First-principles data

Calculations on Fe3/Cu(100) (minimum-energy piled-up or vertical arrangement) with r2SCAN+rVV10 yield a shortest Fe-Fe distance within the cluster of 2.26 Å, a shortest distance to a surface Cu atom of 2.44 Å, a net Bader charge on the cluster of 0.52 e, a net Hirshfeld spin moment on the cluster of 9.7 μB and an adhesion energy against the free cluster frozen in this shape (positive if bound) of 5.37 eV. Calculations on sodium solute at the Σ5 (310)[001] coincidence-site-lattice symmetric tilt boundary in bcc molybdenum (A = 0.78 nm² per solute) with r2SCAN meta-GGA (remark: not checked against measurements) yield a free-surface segregation energy from a substitutional site in bulk Mo (negative if bound) (solute at its most stable site on either fracture surface) of -4.18 eV. With r2SCAN+rVV10, we obtain for the etch step *TaOCl2 + *Cl → TaOCl3(g) (the Ta is an adatom, and takes Cl from the terrace) on Ta(110) whose terrace holds 4.9 Cl atoms per nm² (cell area 1.23 nm²) a Ta-Cl distance at the transition state (a bond that the reaction forms) of 3.09 Å, a Ta-Cl distance at the transition state (a bond that the reaction breaks, shortest of 3) of 2.51 Å, a Ta-Cl distance at the transition state (a bond that the reaction breaks, longest of 3) of 4.53 Å and a lower bound on the transition state's imaginary frequency of 73 cm-1. With B2GP-PLYP-D3(BJ)//ωB97X-D3(BJ), we obtain for the gas-phase dissociative electron attachment e⁻ + Cu(acac)(py) → Cu(py)⁻ (as loosely held pieces) + acac (acac: acetylacetonato, py: pyridine) (remark: not checked against measurements) a thermochemical threshold energy at 0 K of 3.54 eV. Calculations on the reactant complex of the gas-phase abstraction RhH(CO)4 + O → Rh(CO)4 + OH (triplet) with ωB97X-D3(BJ) yield an entropy at 298 K and 1 bar relative to the separated reactants of -79.0 J/(mol K), a Rh-O distance (additional bond between the two reactants) of 1.97 Å, a Rh-O Mayer bond order (additional bond between the two reactants) of 0.81, a total Hirshfeld charge on the first reactant's atoms of 0.36 e and a net spin population on the first reactant's atoms of 1.04. With r2SCAN meta-GGA, we obtain for a Zn atom (bonded to 4 O; 2.49 Å from the defect) at interstitial H (charge +1; as a hydroxyl; nearest metals Zn at 2.5 Å, Ga at 2.5 Å, Zn at 2.5 Å, In at 2.7 Å and In at 2.7 Å) in In-Ga-Zn oxide (amorphous, 2:1:2 metal atomic ratio) (remark: such values missed their lab check; a learned potential made the glass; includes a lasting rearrangement of the glass) a quadrupole coupling C_Q of ⁶⁷Zn of 23.8 MHz and a field-gradient asymmetry η of 0.74. With dielectric-dependent range-separated hybrid r2SCAN, we obtain for As on W's site in free-standing monolayer 2H-WSe2 (remark: a charge is only barely stable; such values missed their lab check) a transition level above valence band (-1/-2) of 2.51 eV, a transition level below conduction band (-1/-2) of 0.07 eV and a transition level relative to the vacuum level (-1/-2) of -3.26 eV. With r2SCAN ΔSCF on r2SCAN+rVV10 geometries, we obtain for an O atom (in C5H7O2; bonded to C, and to Y of the surface; accepting an H bond from O) of reacted acetylacetone (enol) (split into C5H7O2 (on Y) and H (on O)) on surface-hydroxylated bixbyite-structured Y2O3(111) bearing 3.1 bridge-bonded OH per nm² (surface coverage 0.52 nm⁻²) (remark: not checked against measurements; other products may be lower) a core-level O 1s binding-energy shift (relative to O bonded to C in gaseous Hacac) of -1.48 eV, an initial-state part of the O 1s shift (relative to O bonded to C in gaseous Hacac) of -0.24 eV and a final-state (screening) part of the O 1s shift (relative to O bonded to C in gaseous Hacac) of -1.24 eV. Calculations on Zr-site Nb in amorphous ZrB2 (site-averaged) with RPBE on r2SCAN geometries (remark: not checked against measurements; a learned potential made the glass) yield a substitution energy (against bulk Nb and bulk Zr) of 0.40 eV. With r2SCAN meta-GGA, we obtain for chlorine as an impurity at the Σ = 11 (113) symmetrical tilt boundary about [1-10] in b.c.c. tungsten (at interstitial sites, 3.0 atoms nm⁻² of solute) (remark: the solute changed the boundary's structure) a shortest Cl-W distance of 2.31 Å, a Bader charge of the Cl solute of -0.95 e and an expansion normal to the boundary, relative to the clean one of 0.37 Å. With r2SCAN+rVV10, we obtain for the removal of one surface atom as H2O(g) on initially clean amorphous HfO2 after adsorption of 5.0 HBr/nm² (cell area 1.20 nm²) (remark: not checked against measurements; a rebuilt layer, which a real surface needn't reach; an upper bound; one patch of a glass that a learned potential made) a removal energy (at the easiest site found, with any ligands taken from the surface) of 1.56 eV. With ωB97X-D3(BJ), we obtain for the gas-phase abstraction In(CH3)3 + F → In(CH2)(CH3)2 + HF a reaction entropy at 298 K and 1 bar of 20.7 J/(mol K) and a zero-point contribution to the reaction enthalpy of -9.0 kJ/mol. With r2SCAN + T-matrix, we obtain for a vacancy on N's site in wurtzite AlN [P63mc] (charge +3) (remark: not checked against measurements; the defect's scattering is probably a little low; a charged defect's resonance can depend on the cell's size; a lower structure may have been missed; this charge state may not be the stable one) a lowest resonant phonon-scattering frequency (sharp or broad, from the scattering phase shifts) of 6.3 THz. With r2SCAN meta-GGA, we obtain for an extra B atom in amorphous Ru50Ta50 (in one cell, at the highest saddle of the easiest endless path, with nearby atoms Ru 2.05, Ru 2.07, Ta 2.21, Ta 2.22, Ru 2.50, Ta 2.51, Ta 2.70 Å away) (remark: a learned potential made the glass; no mode is imaginary here, as the unstable one also moves the host) a vibrational frequency of B in the fixed host (lowest of three modes) of 231 cm⁻¹, a vibrational frequency of B in the fixed host (middle of three modes) of 661 cm⁻¹ and a vibrational frequency of B in the fixed host (highest of three modes) of 681 cm⁻¹. With transition-state theory on rev-vdW-DF2//r2SCAN+rVV10, we obtain for the reaction GeH4 → GeH3* + H* (dissociative adsorption) on clean Al(111) (surface supercell of 1.10 nm²) (remark: r2SCAN+rVV10 missed its lab check on barriers) a log10 of the rate constant of crossing the barrier in s⁻¹ (from the adsorbed state, 300 °C) of 7.0 and a log10 of the rate constant of crossing the barrier in s⁻¹ (from the adsorbed state, 400 °C) of 7.8. With r2SCAN+rVV10, we obtain for Sn(NMe2)4 adsorbed on fluorinated rutile TiO2(110), with 5.2 terminal F and 5.2 bridging F per nm² (molecularly adsorbed at 0.87 per nm²) (remark: not checked against measurements; the gap nearly closes, so it's sensitive to the cell and method; depends on the slab's thickness; the surface is metastable, as it has a lower form) an adsorption energy (negative if bound) of -1.72 eV. Calculations on Fe on Si's site in beta-Si3N4 [P63/m] (in its lowest form at each charge) with HSE06 hybrid DFT (remark: the supercell may bias an open shell's anisotropy; not checked against measurements) yield a change in formation energy at a hydrostatic volume change of -1.5% (charge -1, Fermi level at the valence band top) of 188 meV, a change in formation energy at a hydrostatic volume change of +1.5% (charge -1, Fermi level at the valence band top) of -186 meV, a change in formation energy at -2% biaxial strain in the (001) plane (charge -1, Fermi level at the valence band top) of 313 meV, a change in formation energy at +2% biaxial strain in the (001) plane (charge -1, Fermi level at the valence band top) of -352 meV, a change in formation energy at -1% strain under uniaxial stress along [100] in the most favourable orientation (charge -1, Fermi level at the valence band top) of 15 meV and a change in formation energy at +1% strain under uniaxial stress along [100] in the most favourable orientation (charge -1, Fermi level at the valence band top) of -74 meV. With ωB97M-V/SMD//B3LYP-D4, we obtain for the intermediate in the aqueous oxidation of the Si-Si bond of SiH2-Si on an edge of a ten-atom cage cut from silicon and capped with H, as on a (100) face (a cluster model of silicon) by peracetic acid with HF (3 further explicit waters, etchant at 1 mol/L, its parts already together, multistep oxidation; at this point: adduct) a Si-Si Wiberg bond order (bond to the leaving group) of 0.91, an intrinsic atomic orbital charge on the central Si of 0.52 e, an intrinsic atomic orbital charge on the leaving Si of 0.00 e and a Si-O Wiberg bond order (new bond) of 0.34. Calculations on a Ga atom (bonded to 4 O at 1.80 to 1.88 Å) in In-Ga-Zn oxide (amorphous, 3:2:1 metal atomic ratio) (defect-free, melt-quenched sample 8) with r2SCAN with semicore states (remark: such values missed their lab check; a learned potential made the glass; the sign means little, as η is near 1) yield a quadrupole coupling C_Q of ⁷¹Ga of -17.2 MHz. With rev-vdW-DF2, we obtain for a SiH3SiH2SiH2 adsorbate on Si-terminated Mo3Si(110) bearing 17.0 O atoms nm⁻² (A = 1.35 nm²) (remark: the surface itself rearranges; the layer has a lower arrangement that the search missed; the search may have missed a lower arrangement of the layer; may include a further rebuilding of the surface) a shortest bond from adsorbate Si to surface Si of 2.34 Å, a longest Si-H bond length within the adsorbate of 1.50 Å and a Si-Si bond length within the adsorbate of 2.35 Å. Calculations on the first intermediate in the aqueous cleavage of the Si-O bond of Si(OH)3-OC2H5 (a cluster model of deposited SiO2) by HF (3 further explicit waters, etchant at 1 mol/L, associative path; at this point: adduct) with B3LYP-D4/C-PCM yield a Si-O distance (bond to the leaving group) of 1.734 Å, a Si-F distance (new bond) of 1.758 Å and an angle between the new bond and the bond to the leaving group of 177 degrees. With DFT-LDA, we obtain for defective SrZrO3 in the perovskite structure with 1 O vacancy and 2 Zr-site Er per 8 f.u. (Pm-symmetry configuration, lowest in energy of those found, stress σ = 0, pseudocubic directions with c ≥ b ≥ a) (remark: the same calculation in PBEsol on the r2SCAN+rVV10 structure missed its lab check) an optical permittivity along a of 4.51, an optical permittivity along b of 4.47 and an optical permittivity along c of 4.47. With DFT (PBEsol), we obtain for Al self-diffusion along the coincidence interface of Al(111) with N-terminated TiN(111) (coincidence-site match of 13:12 surface cells, θ = 16.1°, TiN strain -1.7%, -1.7%) (remark: the same calculation in r2SCAN missed its lab check; an idealized interface; the clean interface may be only metastable) a migration barrier of the Al vacancy (along [-101]) of 0.30 eV, a migration barrier of the Al vacancy (along [1-21]) of 0.30 eV, a migration barrier of the Al self-interstitial (along [-101]) of 0.10 eV and a migration barrier of the Al self-interstitial (along [1-21]) of 0.10 eV. With r2SCAN meta-GGA, we obtain for oxygen vacancy (V_O) close to the interface between amorphous HfO2 and amorphous Al2O3 (distance to interface 1 = 0.9 Å, in a-HfO2, nearest neighbors 1 × Al, 2 × Hf) (remark: one site in one model; a metastable level in HSE06; the defect moves or rebonds away from this site; a nearby site is lower; a lower state of another sort isn't counted; not converged with the cell's size; a lower structure may be missing; the same calculation in HSE06 missed its lab check) a transition level above valence band of amorphous HfO2 (+2/+1) of 4.09 eV.